DFT results

- uncharged 180° domain wall in an SnS-type monolayer of PbSnS$_{2}$ (Sn and S above, Pb and S below), walls begun at an upper-metal row, 6 cells per period with two walls: r²SCAN+rVV10 (remark: not checked against measurements; the wall may be at a saddle, and functionals differ widely) domain wall formation energy (< 0 when stripe domains are lower in energy) 19.66 meV/Å, max. polar off-centering between DWs divided by the monodomain value 0.83
- uncharged 180° DW, SnS-type monolayer GeS, at +4% strain along the armchair axis with the other axis held, started on a row with an upper metal, two walls per 6 cells: DFT (PBEsol) (remark: not checked against measurements; the wall may be at a saddle, and functionals differ widely) domain wall formation energy (< 0 when stripe domains are lower in energy) 93.14 meV/Å, max. polar off-centering between DWs divided by the monodomain value 0.99
- uncharged 180° domain wall in an NbOI2-type monolayer of NbOClBr (Cl above, Br below), started between two pairs of chains, two walls per 2 cells: DFT (PBEsol) (remark: not checked against measurements; the wall may be at a saddle, and functionals differ widely) domain wall formation energy (< 0 when stripe domains are lower in energy) 0.25 meV/Å, max. polar off-centering between DWs divided by the monodomain value 0.99
- uncharged 180° DW, NbOI$_{2}$-type monolayer NbOCl$_{2}$, at +4% strain along the metal-oxygen chain axis with the other axis held, started within a pair of chains, two walls per 2 cells: DFT (PBEsol) (remark: not checked against measurements; the wall may be at a saddle, and functionals differ widely) domain wall formation energy (< 0 when stripe domains are lower in energy) 2.23 meV/Å, max. polar off-centering between DWs divided by the monodomain value 0.99
- uncharged 180° domain wall in an SnS-type monolayer of Sn2SSe (Sn and S above, Sn and Se below), started on a row with a lower metal, two walls per 10 cells: DFT (LDA) (remark: not checked against measurements; the wall may be at a saddle, and functionals differ widely) domain wall formation energy (< 0 when stripe domains are lower in energy) 9.16 meV/Å, DW width, steepest-gradient estimate between rows 10.9 Å, max. polar off-centering between DWs divided by the monodomain value 0.92
- uncharged 180° DW, NbOI$_{2}$-type monolayer TiOBr$_{2}$, started between two chains, two walls per 2 cells: DFT (PBEsol) (remark: not checked against measurements; the wall may be at a saddle, and functionals differ widely) domain wall formation energy (< 0 when stripe domains are lower in energy) 0.50 meV/Å, max. polar off-centering between DWs divided by the monodomain value 1